{"compound": "Al7BN8", "space_group": "Cm", "system": "Li_i defect, an ordered alloy", "method": "DFT-r2SCAN", "Bader charge of the Li atom in charge state +1 [e]": 0.84, "Bader charge of the Li atom in charge state 0 [e]": 0.85}
{"compound": "ordered ZnSe0.25S0.75", "space_group": "P-43m", "system": "Li_i defect, an ordered alloy", "method": "DFT-r2SCAN", "Bader charge of the Li atom in charge state +1 [e]": 0.87}
{"compound": "ordered AlSb0.5As0.5", "space_group": "P-4m2", "system": "Li_i defect, an ordered alloy", "method": "r²SCAN+rVV10", "Bader charge of the Li atom in charge state +1 [e]": 0.87}